Simulation summary

Calculations on the (0001) surface of trigonal PtAs [P-3m1] with PBEsol yield a surface energy σ of 0.5 J/m².
With r²SCAN+rVV10, we obtain for the (10-3) surface of monoclinic PbS<sub>3</sub> [P2<sub>1</sub>/m] a surface energy σ of 0.2 J/m².
Calculations on the (111) surface of orthorhombic Ca<sub>2</sub>Cu<sub>2</sub>Ag [Cmmm] with r2SCAN yield a surface energy σ of 0.8 J/m².
With r²SCAN+rVV10, we obtain for the (011) surface of Tl2CdBr2Cl2 [Ama2] a surface energy σ of 0.3 J/m².
With PBEsol, we obtain for the (411) surface of cubic Ti<sub>4</sub>As<sub>3</sub> [I-43d] a surface energy σ of 1.6 J/m².
Calculations on the (102) surface of tetragonal Sr<sub>2</sub>Zn<sub>5</sub>Si<sub>3</sub> [P4mm] with r2SCAN yield a surface energy σ of 1.0 J/m².
Calculations on the (001) surface of orthorhombic HfTaC [Pnma] with r2SCAN yield a surface energy σ of 2.8 J/m².
Calculations on the (01-1) surface of triclinic Zr<sub>13</sub>Zn<sub>2</sub> [P-1] with r2SCAN yield a surface energy σ of 1.8 J/m².
Calculations on the (010) surface of orthorhombic CuMg<sub>2</sub>GaS<sub>4</sub> [Pmn2<sub>1</sub>] with r2SCAN yield a surface energy σ of 0.6 J/m².
Calculations on the (100) surface of monoclinic YP<sub>5</sub> [P2<sub>1</sub>/m] with r2SCAN (remark: may be polar) yield a surface energy σ of 1.2 J/m².
With r2SCAN, we obtain for the (101) surface of orthorhombic SrSc<sub>2</sub>Pt<sub>3</sub> [Pnma] a surface energy σ of 1.0 J/m².
Calculations on the (001) surface of W2CuAl5 [P4/mmm] with r2SCAN yield a surface energy σ of 2.2 J/m².
Calculations on the (310) surface of Hf2ZrN [C2/c] with r2SCAN yield a surface energy σ of 2.0 J/m².
With r2SCAN, we obtain for the (10-10) surface of hexagonal Zr<sub>4</sub>Ti<sub>3</sub> [P6<sub>3</sub>/m] a surface energy σ of 1.8 J/m².
With r2SCAN, we obtain for the (110) surface of tetragonal ZrTe<sub>4</sub> [I4<sub>1</sub>/a] a surface energy σ of 0.2 J/m².
With r2SCAN, we obtain for the (001) surface of orthorhombic Ca<sub>3</sub>AlSb<sub>3</sub> [Pnma] a surface energy σ of 0.5 J/m².
Calculations on the (201) surface of CaCu2Si [Pnma] with r2SCAN yield a surface energy σ of 0.9 J/m².
With r²SCAN+rVV10, we obtain for the (0001) surface of rhombohedral Y<sub>3</sub>N<sub>2</sub> [R-3m] a surface energy σ of 1.2 J/m².
With r²SCAN+rVV10, we obtain for the (001) surface of K2NiF4-type Ba<sub>2</sub>SnO<sub>4</sub> a surface energy σ of 0.7 J/m².
With r2SCAN, we obtain for the (10-10) surface of langasite-type La<sub>3</sub>Ga<sub>5</sub>ZrO<sub>14</sub> a surface energy σ of 1.6 J/m².
Calculations on the (10-1) surface of monoclinic TlBiP<sub>2</sub>S<sub>6</sub> [P2<sub>1</sub>] with r²SCAN+rVV10 yield a surface energy σ of 0.2 J/m².
Calculations on the (112) surface of HgBeSe2 [P-4m2] with r²SCAN+rVV10 yield a surface energy σ of 0.4 J/m².
Calculations on the (001) surface of tetragonal Hf<sub>2</sub>Zn [I4/mmm] with r2SCAN yield a surface energy σ of 1.8 J/m².
Calculations on the (101) surface of LaZn3Si [I4mm] with r2SCAN yield a surface energy σ of 1.3 J/m².